First-principles data

compound	symmetry	case	functional	remark	electron effective mass m* [m_e]
Na6AsPSe8	P-4	-	revPBE	-	0.52
Mg4RbKAs2S2	C222	-	mBJ	-	0.27
AlAsO4	I-4	-	GGA-PBE	-	0.59
MgZn2S2Se	I-4m2	-	PBE+D3(BJ)	-	0.17
Bi4Tl2RbCsO8	C2	-	GGA-PBE	-	0.70
In2SeS	Pmn21	-	GGA-PBE	-	0.33
Zr4YLa3O14	R-3m	-	r²SCAN	-	0.90
In3Al3S2Se4	Cm	-	PBE+D3(BJ)	doubtful	0.39
GeH	P-3m1	sheet, 1 layer	MS2	-	0.08
SrBaF2I2	Imma	-	LAK	-	0.47
AlGaSc2O6	R3	-	GGA-PBE	-	0.61
Ga3Al3As4P2	P1	-	revPBE+D3(BJ)	doubtful	0.37
Ge2SSe	Pmc21	-	GGA-PBEsol	-	0.23
Sb2SeTe2	R3m	two-dimensional structure, 2-layer	LDA	-	0.10
Sc2ZnN2F2	F-43m	-	GGA-PBE	-	0.24
Ag4SO	P-43m	-	GGA-PBE	-	0.37
γ-GaSe	-	two-dimensional structure, 3-layer	GLLB-SC	-	0.15
Pb2KCs3O6	Pm	-	PBE+D3	-	0.45
AlGa3N4	Cm	-	GGA-PBEsol	-	0.21
ZnKCsS2O6	R3m	-	PW91	-	0.54
Zr2LaNaO6	Imm2	-	GGA-PBE	-	0.94
Na2K2H4Se3S	Cm	-	GGA-PBEsol	-	0.32
Al2SeS	P63mc	-	PBE+D3(BJ)	-	0.49
In4AlP5	I-4	-	GGA-PBE	-	0.07
Al4YN5	I4/m	-	revTPSS	-	0.38
In2Al3GaN6	Cm	-	GGA-PBE	-	0.19
Sr2Cl3I	P-6m2	-	r²SCAN	-	0.49
Sc2InGaAl2N6	C2	-	GGA-PBE	-	0.55
InBi2SbS2Te4	Pm	two-dimensional structure, 3-layer	PBE+D3(BJ)	-	0.14
Sn5S3Se7	Cm	sheet, 2 layers	PBE+D3(BJ)	doubtful	0.34
Sc2Ge2S5	P-3m1	sheet, 2 layers	LDA	-	0.25
WSSe	R3m	two-dimensional structure, 3-layer	WC	doubtful	0.65